Calculated properties

ZrSn2Se6 [R-3]; rVV10; density of electronic states g(E) within roughly 0.2 eV on either side of the Fermi level 0.344 states/eV per atom
monoclinic Co1 Si2 Zr2 [#12]; r2SCAN meta-GGA; a 9.917 Å; b 3.870 Å; c-axis lattice parameter 9.440 Å; volumetric mass density 6.217 g/cm³; mean distance to the closest neighbouring atom 2.464 Å; lattice parameter β (conventional cell) 118.7 deg